Calculated properties

Crystal & Space group & lab value & Theory & Result \\
\hline
Ca4SnPbO8 & P2/m & - & PBEsol & electron effective mass 0.42 m_e \\
antifluorite K2PtCl6 & - & formation enthalpy -299.6 kcal/mol & PBEsol & formation energy -1.28 eV/atom \\